First-principles data

r2SCAN predicts that the (11-20) facet of InAsO3 [R3m] has a surface energy of 0.89 J m-2. r2SCAN gives the (301) surface of Fe8Zn [I4/mmm] a surface energy of 2.32 J m-2.